Calculated properties

| Compound | System | Theory | Remark | Result |
|---|---|---|---|---|
| amorphous In-Ga-Zn oxide (In:Ga:Zn = 4:2:3) | 16 Ga atoms, defect-free, quenched sample 2 | LAK on r2SCAN geometries | such values missed their lab check; a learned potential made the glass | average absolute nuclear quadrupole coupling constant C_Q of ⁷¹Ga across all sites 15.4 MHz; magnitude of the ⁷¹Ga quadrupole coupling constant C_Q averaged over the 12 atoms with 4 O nearest neighbors 14.9 MHz; magnitude of the ⁷¹Ga quadrupole coupling constant C_Q averaged over the 4 atoms with 5 O nearest neighbors 17.2 MHz |
| amorphous InGaZnO_x (In/Ga/Zn molar ratio 4/1/1) | 12 Ga atoms, pristine, quenched model 2 | r2SCAN meta-GGA | such values missed their lab check; a learned potential made the glass | average absolute nuclear quadrupole coupling constant C_Q of ⁷¹Ga across all sites 16.2 MHz; magnitude of the ⁷¹Ga quadrupole coupling constant C_Q averaged over the 7 atoms with 4 O nearest neighbors 17.2 MHz; magnitude of the ⁷¹Ga quadrupole coupling constant C_Q averaged over the 5 atoms with 5 O nearest neighbors 14.7 MHz |
| amorphous InGaO_x (In/Ga = 1/2) | 48 Ga atoms, pristine, quenched model 1 | LAK on r2SCAN geometries | such values missed their lab check; a learned potential made the glass | average absolute nuclear quadrupole coupling constant C_Q of ⁷¹Ga across all sites 17.4 MHz; magnitude of the ⁷¹Ga quadrupole coupling constant C_Q averaged over the 18 atoms with 4 O nearest neighbors 16.1 MHz; magnitude of the ⁷¹Ga quadrupole coupling constant C_Q averaged over the 27 atoms with 5 O nearest neighbors 17.5 MHz; magnitude of the ⁷¹Ga quadrupole coupling constant C_Q averaged over the 3 atoms with 6 O nearest neighbors 23.6 MHz |
| amorphous InGaZnO4 (cooled at 3 K/ps) | 24 Ga atoms, defect-free, quenched sample 3 | HSE06 on r2SCAN geometries | such values missed their lab check; a learned potential made the glass | average absolute nuclear quadrupole coupling constant C_Q of ⁷¹Ga across all sites 15.4 MHz; magnitude of the ⁷¹Ga quadrupole coupling constant C_Q averaged over the 15 atoms with 4 O nearest neighbors 15.8 MHz; magnitude of the ⁷¹Ga quadrupole coupling constant C_Q averaged over the 9 atoms with 5 O nearest neighbors 14.8 MHz |
| amorphous InGaZnO_x (In/Ga/Zn molar ratio 1/1/2) | 18 Ga atoms, pristine, quenched model 1 | r2SCAN with semicore states | such values missed their lab check; a learned potential made the glass | average absolute nuclear quadrupole coupling constant C_Q of ⁷¹Ga across all sites 18.0 MHz; magnitude of the ⁷¹Ga quadrupole coupling constant C_Q averaged over the 15 atoms with 4 O nearest neighbors 17.8 MHz; magnitude of the ⁷¹Ga quadrupole coupling constant C_Q averaged over the 3 atoms with 5 O nearest neighbors 19.3 MHz |
| amorphous InGaZnO_x (In/Ga/Zn molar ratio 1/3/6) | 21 Ga atoms, pristine, quenched model 4 | r2SCAN meta-GGA | such values missed their lab check; a learned potential made the glass | average absolute nuclear quadrupole coupling constant C_Q of ⁷¹Ga across all sites 15.2 MHz; magnitude of the ⁷¹Ga quadrupole coupling constant C_Q averaged over the 16 atoms with 4 O nearest neighbors 15.6 MHz; magnitude of the ⁷¹Ga quadrupole coupling constant C_Q averaged over the 5 atoms with 5 O nearest neighbors 13.8 MHz |
| amorphous InGaZnO_x (In/Ga/Zn molar ratio 5/1/6) | 6 Ga atoms, pristine, quenched model 2 | r2SCAN with semicore states | such values missed their lab check; a learned potential made the glass | average absolute nuclear quadrupole coupling constant C_Q of ⁷¹Ga across all sites 20.0 MHz; magnitude of the ⁷¹Ga quadrupole coupling constant C_Q averaged over the 5 atoms with 4 O nearest neighbors 19.1 MHz |
| amorphous InGaZnO_x (In/Ga/Zn molar ratio 2/2/1) | 28 Ga atoms, pristine, quenched model 4 | HSE06 on r2SCAN geometries | such values missed their lab check; a learned potential made the glass | average absolute nuclear quadrupole coupling constant C_Q of ⁷¹Ga across all sites 17.0 MHz; magnitude of the ⁷¹Ga quadrupole coupling constant C_Q averaged over the 21 atoms with 4 O nearest neighbors 17.6 MHz; magnitude of the ⁷¹Ga quadrupole coupling constant C_Q averaged over the 7 atoms with 5 O nearest neighbors 15.4 MHz |
| amorphous In-Ga-Zn oxide (In:Ga:Zn = 5:1:3) | 8 Ga atoms, defect-free, quenched sample 4 | HSE06 on r2SCAN geometries | such values missed their lab check; a learned potential made the glass | average absolute nuclear quadrupole coupling constant C_Q of ⁷¹Ga across all sites 15.3 MHz; magnitude of the ⁷¹Ga quadrupole coupling constant C_Q averaged over the 6 atoms with 4 O nearest neighbors 15.4 MHz |
| amorphous InGaZnO_x (In/Ga/Zn molar ratio 1/2/1) | 36 Ga atoms, pristine, quenched model 4 | HSE06 on r2SCAN geometries | such values missed their lab check; a learned potential made the glass | average absolute nuclear quadrupole coupling constant C_Q of ⁷¹Ga across all sites 16.7 MHz; magnitude of the ⁷¹Ga quadrupole coupling constant C_Q averaged over the 25 atoms with 4 O nearest neighbors 16.8 MHz; magnitude of the ⁷¹Ga quadrupole coupling constant C_Q averaged over the 11 atoms with 5 O nearest neighbors 16.5 MHz |
| amorphous InGaO_x (In/Ga = 3/1) | defects: none | LAK on r2SCAN geometries | such values missed their lab check; a learned potential made the glass | mean size of the quadrupole coupling C_Q of ⁷¹Ga (highest of 4 quenched samples) 17.6 MHz; scatter (1σ) of the mean size of the quadrupole coupling C_Q of ⁷¹Ga (over 4 quenched samples) 1.1 MHz |
| amorphous GaZnO_x (Ga/Zn = 2/1) | 48 Ga atoms, pristine, quenched model 1 | HSE06 on r2SCAN geometries | such values missed their lab check; a learned potential made the glass | average absolute nuclear quadrupole coupling constant C_Q of ⁷¹Ga across all sites 15.6 MHz; magnitude of the ⁷¹Ga quadrupole coupling constant C_Q averaged over the 37 atoms with 4 O nearest neighbors 15.9 MHz; magnitude of the ⁷¹Ga quadrupole coupling constant C_Q averaged over the 11 atoms with 5 O nearest neighbors 14.6 MHz |